Calculated properties

Task: estimate the r2SCAN result for Ga2Al2As2O9 [Pbam] (at 600 K).
Answer: percentage contribution of four-phonon processes to the scattering of heat-carrying phonons 20 and Wigner coherence term as a percentage of total κ_L 21

Task: estimate the r2SCAN result for BaH₂SiP₄O₁₄ [#2] (evaluated at temperature T = 600 K).
Answer: percentage contribution of four-phonon processes to the scattering of heat-carrying phonons 17 and Wigner coherence term as a percentage of total κ_L 32

Q: What does r2SCAN give for strontium sulfate [#14] (evaluated at temperature T = 300 K)?
A: The percentage contribution of four-phonon processes to the scattering of heat-carrying phonons is 10 and the Wigner coherence term as a percentage of total κ_L is 17.

Task: estimate the r2SCAN result for LiAlB14 [Imma] (at 600 K).
Answer: percentage contribution of four-phonon processes to the scattering of heat-carrying phonons 33 and Wigner coherence term as a percentage of total κ_L 38